LiAg2Au (Fmmm); LDA; average nearest-neighbor distance around Au (CN = 12) 2.793 Å